Simulation summary

Crystal & Space group & Case & Method & Remark & Result \\
\hline
Ge-substituted GaAs (F-43m, 1.56% Ge occupancy on the Ga site, 3.4×10²⁰ cm⁻³) & - & periodic dopants in the neutral charge state, lattice vectors of the r2SCAN-relaxed undoped host, spin-orbit effects omitted & LAK on r2SCAN geometries & the same calculation in HSE06 missed its lab check; the Fermi level is uncertain; the sampled k-points may miss some valleys & Fermi energy E$_{F}$ above the valence-band maximum (VBM) 1.865 eV; absorption-edge blueshift 0.495 eV \\
Cr adatom on a free-standing 1T-PtS$_{2}$ monolayer with a nearest-neighbour S divacancy across the layer, one vacancy in the top and one in the bottom face & - & at the site where it adsorbs & r2SCAN+rVV10 & - & atoms-in-molecules (AIM) charge on Cr 0.96 e; site-projected moment of Cr (Hirshfeld scheme) 3.98 μ_B; total spin magnetic moment 4 μ_B; shortest chromium–platinum distance 2.51 Å \\
SiI$_{2}$* on Si-terminated PtSi(011) (setting with b < a < c) & - & - & detailed balance with unit sticking on rev-vdW-DF2 & this method missed its lab check on binding energies & log10 k$_{des}$ (s⁻¹) at 200 °C -6.4; log10 k$_{des}$ (s⁻¹) at 300 °C -2.3; log10 k$_{des}$ (s⁻¹) at 400 °C 0.5 \\
bare α-Al2O3(0001) & - & F atom (bonded to C, and to Al of the surface) of intact adsorbed CF4, coverage 0.73 per nm² & r2SCAN on r2SCAN+rVV10 geometries & - & ground-state QTAIM charge of F -0.69 e; Bader charge on core-ionised F, counting the hole's positive charge 0.03 e; screening electrons gained by the adsorbate with the core hole (Bader count, which overstates charge transfer) 0.08 \\
vapor-phase conversion of SiHCl$_{3}$ and SiH$_{3}$N(CH$_{3}$)$_{2}$ into SiHCl$_{2}$N(CH$_{3}$)$_{2}$ and SiH$_{3}$Cl by exchange of ligands & - & - & r2SCAN-D4//ωB97X-D3(BJ) & not checked against measurements; part of the path wasn't followed, so the barrier may be higher & ΔH‡(298 K) relative to separated reactants on the singlet surface 48.4 kJ mol⁻¹ \\
HfF4(100) with one added HfF4 unit & - & added Hf atom (originally bonded to 6 F) carrying 4 acac (the surface has 4 F fewer), 1.52 nm² cell & r2SCAN+rVV10 & a state may be metastable; crowded by its periodic images & q$_{Bader}$(Hf) 2.81 e; summed ligand Bader charge -2.51 e; outward atomic displacement of Hf 1.57 Å; smallest bond length linking the hafnium atom to the surface 2.16 Å; number of surface atoms still bonded to the Hf atom 1 \\
Ba-doped monoclinic HfO$_{2}$ (P21/c) with Ba on 3.12% of cation sites and charge-compensating vacancies on 1.56% of O sites & - & epitaxial constraint: polar phase (001), biaxial strain -2%, orientation of lowest energy for this phase, 1 SQS, Hf$_{31}$BaO$_{63}$ & DFT (LDA) & not checked against measurements & total energy difference with respect to the Pca2_1 ferroelectric film -23.5 meV per formula unit \\
surface reaction CH$_{3}$C(O)CHC(CH$_{2}$)O* + O* ⟶ CH$_{2}$C(O)CHC(CH$_{2}$)O* + OH* on the Mo(111) slab & - & - & r2SCAN+rVV10//rev-vdW-DF2 & not checked against measurements & energy of reaction with all species adsorbed separately 0.19 eV \\
hydrolytic cleavage of the zirconium–oxygen bond of the ZrO$_{2}$ model compound ZrF$_{3}$-OZr(OH)$_{3}$ by H$_{3}$O⁺ in aqueous acid & - & 1 M etchant, +3 explicit H2O, hydrolytic cleavage & ωB97M-V/SMD//B3LYP-D4 & this method missed its lab check; the metal has fewer neighbors than in many solids, so may react far more easily than its film; the metal may hold too few waters; ωB97M-V's barriers on metals are below measured ones; forms with a further bridge, which can be much lower, were left out & gas-phase ΔE$_{el}$ part of the activation Gibbs energy at 25 °C 61.1 kJ mol⁻¹; ΔΔG‡_solv (continuum model, 25 °C) 4.4 kJ mol⁻¹; ZPE correction to the activation free energy at 25 °C -8.0 kJ mol⁻¹; thermal enthalpy contribution to ΔG‡ at 25 °C 2.0 kJ mol⁻¹; entropic barrier −TΔS‡ at 25 °C -7.0 kJ mol⁻¹ \\
gaseous gallium triiodide (GaI3) & - & I atom (bonded to Ga; one of 3 alike), isolated molecular species & r2SCAN on r2SCAN+rVV10 geometries & - & ground-state QTAIM charge of I -0.33 e; Bader charge on core-ionised I, counting the hole's positive charge 0.25 e \\
TiAl$_{3}$ & I4/mmm & shear displacement by [100] across the (010) plane, d = 1.91 Å between the atomic planes on either side of the cut & LDA on r2SCAN geometries & not checked against measurements & γ$_{usf}$ with in-plane atomic positions held fixed and relaxation along the plane normal 2303 mJ/m² \\
hexagonal La$_{2}$O$_{3}$ & P$\bar{3}$m1 & Al$_{La}$-O$_{i}$ complex, ground-state structure at each charge state q & hybrid DFT (HSE06) & not checked against measurements & lowest principal value of the force dipole tensor at defect charge q = -2, Fermi level at the top of the valence band (positive when it dilates the crystal) -0.6 eV; intermediate principal value of the elastic dipole tensor (positive = expansive) for charge state -2, Fermi level at the VBM 2.9 eV; P$_{1}$ in the -2 charge state for E$_{F}$ = E$_{v}$ (elastic dipole principal values ordered P$_{1}$ ≥ P$_{2}$ ≥ P$_{3}$, positive for dilatation of the crystal) 7.0 eV \\
amorphous phase of In-Ga-Zn-O with 1:3:2 cation stoichiometry & - & O atom (bonded to 2 Ga and 2 Zn at 1.94 to 2.10 Å), pristine structure from quench run 3 & DFT (r2SCAN) & such values missed their lab check; a learned potential made the glass & ¹⁷O quadrupolar coupling constant C_Q 3.06 MHz; EFG asymmetry parameter η 0.82 \\
HfO$_{2}$ (polar orthorhombic, No. 29) doped with Gd and Ta on 6.25% and 6.25% of the cation sites respectively & - & at zero stress, single quasirandom Hf$_{28}$Gd$_{2}$Ta$_{2}$O$_{64}$ supercell without domain walls, tensor axes: 1 long axis, 3 along P (P = 0 in fluorite) & DFT-PBEsol & not checked against measurements & piezoelectric coefficient e$_{33}$ -1.40 C/m2; piezoelectric coefficient e$_{31}$ -1.62 C/m2; piezoelectric coefficient e$_{32}$ -1.43 C/m2; piezoelectric coefficient e$_{15}$ -0.23 C/m2; piezoelectric coefficient e$_{24}$ 0.72 C/m2 \\
NH2 adsorbed on Cu(111) & - & - & rev-vdW-DF2 & - & shortest N–Cu bond length between adsorbate and surface 1.97 Å; length of the N–H bond in the adsorbed state 1.02 Å \\
α-cristobalite SiO$_{2}$ (101) with silanol number α$_{OH}$ = 4.9 nm⁻² (single silanols) & - & O atom (in Cl2HOSi; bonded to H and Si; accepting an H bond from O, donating an H bond to O) of the adsorbed product of the step O-SiCl3* + H2O → O-SiCl2(OH)* + HCl (earlier: SiCl4 binds at O-H and loses Cl as HCl), at a coverage of 0.61/nm² & r2SCAN+rVV10 & the product may have lower forms & length of the O–H bond 0.98 Å; length of the O–Si bond 1.62 Å; r(H···A) as hydrogen-bond acceptor from O–H 1.91 Å; H-bond distance between its own H and the accepting O atom 1.86 Å; height above the topmost non-hydrogen atom of the adsorbate-free surface 1.3 Å \\
gas-phase dissociative electron attachment e⁻ + SiF2(OMe) → SiF(OMe) + F⁻ & - & - & ωB97M-V//ωB97X-D3(BJ) & not checked against measurements & 0 K thermochemical threshold energy 0.95 eV \\
rutile GeO$_{2}$ & - & B$_{i}$, chemical potentials referenced to the elemental phases & hybrid DFT (HSE06) & a lower state may be missing; not checked against measurements & formation energy ΔE$_{f}$ with the Fermi level at the center of the bandgap -1.56 eV; preferred defect charge q with the electron chemical potential at mid-gap 3 e; energy of formation for net charge +3 with the electron chemical potential at the VBM -7.27 eV; energy of formation for net charge +1 with the electron chemical potential at the VBM -0.61 eV \\
gaseous AsMe2Et & - & - & PBE0-D3(BJ) & - & magnitude of the dipole moment 1.00 D; HOMO energy level -6.48 eV; calculated ΔE$_{HOMO}$-LUMO 6.33 eV; zero-point vibrational energy 366.1 kJ mol⁻¹; standard absolute molar entropy, 298 K 379 J/(mol K); calculated harmonic wavenumber of the strongest IR absorption band 3043 cm-1 \\
amorphous indium-gallium oxide (1:1 In:Ga) & - & In atom (bonded to 6 O; 3.05 Å from the defect) at interstitial H (charge -1; as a hydroxyl; nearest metals In at 2.4 Å, In at 2.5 Å, Ga at 2.8 Å, In at 2.9 Å and In at 3.0 Å) & DFT (r2SCAN) & not checked against measurements; a learned potential made the glass; it may ionize in a larger cell; metals trap two of the electrons, and in HSE06 such forms are almost never as stable as charge +1; includes a lasting rearrangement of the glass; without the cell's charged background, about 0.2 eV higher per unit of positive charge; with the core hole its sign may differ & initial-state In 1s core-level binding energy shift relative to the In average in the defect-free film -0.01 eV; In 1s binding energy shift in the initial-state approximation, relative to the same atom without the defect -0.18 eV \\
monoclinic HfO2 & P21/c & interstitial B, net spin 0 μB at charge +3 and 1 μB at charge +2, in a metastable form at charge +3 & DD-r2SCAN & one charge is never the lowest (negative U); the host also self-traps holes; such values missed their lab check & vertical emission energy for radiative capture of a hole by the defect in charge state +2 2.37 eV \\
non-crystalline InGaZnO$_{4}$ formed by cooling at 3 kelvin per picosecond & - & Ga atom (bonded to 4 O at 1.84 to 1.88 Å), pristine structure from quench run 2 & HSE06 on r2SCAN geometries & such values missed their lab check; a learned potential made the glass & ⁷¹Ga quadrupole coupling C_Q (eQV_zz/h) -13.9 MHz \\
an isolated pair of neutral He and Tl atoms & - & lowest electronic state found, head-on collision, by centre-of-mass energy & scalar-relativistic r2SCAN & not checked against measurements & distance of closest approach at 300 eV 0.4907 Å; distance of closest approach at 1000 eV 0.3107 Å; distance of closest approach at 3000 eV 0.1884 Å \\
rutile SnO$_{2}$ & - & Gd$_{Sn}$ & DFT (r2SCAN) & - & nearest-neighbour Gd–O distance, charge state 0 2.14 Å; off-center displacement of Gd (charge state 0) 0.23 Å; nearest-neighbour Gd–O distance, charge state -1 2.20 Å; off-center displacement of Gd (charge state -1) 0.01 Å \\
otherwise H-covered Si(001)-2×1 with rebonded SB steps & - & reaction Si2H6(g) → SiH3* + SiH3* (dissociative adsorption; SiH3 goes to the Si atom and SiH3 to the Ge atom) at two neighbouring rebonded atoms at a step's foot (bare Si and bare Ge), 4.73 nm² cell & rev-vdW-DF2//r2SCAN+rVV10 & r2SCAN+rVV10 missed its lab check on barriers & activation energy from the adsorbed state 0.37 eV; transition state energy with respect to the isolated reactants -0.35 eV; reverse activation barrier E$_{a}$(rev) 2.11 eV \\
Al & - & substitutional vanadium dopant & DFT (r2SCAN) & - & local magnetic moment on the solute atom 1.7 μ_B; change in total magnetic moment due to the defect 2.1 μ_B \\
initially bare Si(100), with buckled dimers (p(2×2)), after adsorbing 8.5 F per nm² & - & 1.18 nm² cell & r2SCAN+rVV10 & a rebuilt layer, which a real surface needn't reach; this method missed its lab check on level shifts & highest occupied state of the slab relative to the vacuum level -6.70 eV; absolute conduction band edge energy of the slab (vacuum scale) -5.47 eV \\
decomposition of surface-bound CHNH to surface-bound CH and NH on silicon-terminated TaSi$_{2}$(10$\bar{1}$2) & - & - & harmonic transition-state theory on rev-vdW-DF2 & this method missed its lab check on barriers & log10 k$_{f}$(200 °C) in s⁻¹ 7.8; log10 k$_{f}$(300 °C) in s⁻¹ 8.8; log10 k$_{f}$(400 °C) in s⁻¹ 9.5 \\
Ga$_{2}$O$_{3}$ (amorphous) & - & O atom (neighbours Ga at 1.86 Å (which has 5 O), Ga at 1.89 Å (3 O), Ga at 1.93 Å (5 O); 3.71 Å from the defect) at an O vacancy holding two H (charge +1; as one H on metal and a hydroxyl; the missing O was bonded to 3 Ga; nearest metals Ga at 2.0 Å, Ga at 2.2 Å, Ga at 2.6 Å, Ga at 2.7 Å and Ga at 2.9 Å) & HSE06 on r2SCAN geometries & a learned potential made the glass; this form is never the stable one in HSE06 & s-projected atomic spin population (PAW sphere) 0.009 electrons; p-projected spin density integrated over the atomic PAW sphere 0.046 electrons \\
RhAl & Pm$\bar{3}$m & Al-site vacancy at the (110)-plane antiphase boundary, displacement vector 1/2[1$\bar{1}$1], after lateral displacement from the ideal structure & DFT (r2SCAN) & - & defect relaxation volume away from the fault, in the bulk-like region -6.2 Å³ \\
amorphous In-Ga-Zn oxide (In:Ga:Zn = 1:4:1) & - & Ga atom (bonded to 4 O at 1.83 to 1.87 Å) (the 3rd highest in coupling of 4 such), defect-free, quenched sample 1 & r2SCAN with semicore states & such values missed their lab check; a learned potential made the glass & ⁷¹Ga quadrupole coupling C_Q (eQV_zz/h) -12.0 MHz \\
adsorbed CO on Al-terminated θ-CuAl$_{2}$(001) & - & - & r2SCAN+rVV10//rev-vdW-DF2 & the same calculation in rev-vdW-DF2 missed its lab check & ΔE$_{ads}$ (negative for stable adsorption) -0.80 eV; energy of formation from CH$_{4}$(g), H$_{2}$O(g) and H$_{2}$(g) 2.27 eV \\